Simulation summary

Calculations on an O atom (bonded to 1 In, 1 Ga and 1 Zn; 2.78 Å from the defect) at an O vacancy holding one H (charge +1; as H on metal; the missing O was bonded to 1 Ga and 2 Zn; nearest metals Ga at 1.6 Å, Zn at 2.0 Å, Zn at 2.1 Å, Zn at 3.4 Å and Ga at 3.6 Å) in a-InGaZnO4 (low density, 5.24 g/cc) with HSE06 on r2SCAN geometries (remark: such values missed their lab check; a learned potential made the glass) yield a quadrupole coupling C_Q of ¹⁷O of 5.47 MHz.

With transition-state theory on optB88-vdW//r2SCAN+rVV10, we obtain for bis(ethylcyclopentadienyl)ruthenium adsorbed on a full inhibitor layer of butyl(dimethylamino)dimethylsilane (bound by SiMe2(nBu)(NMe2) + H* → SiC6H15* + C2H7N; 2.1 per nm²) on amorphous SiO2 with 4.1×10¹⁴ OH/cm² (1.45 nm² cell, gas at 10 Pa) (remark: not checked against measurements; one patch of a glass that a learned potential made; the slab has a lower form; with estimated vibrations) a log10 of the equilibrium fractional coverage by the intact molecule, ignoring reactions (250 °C) of -5.8.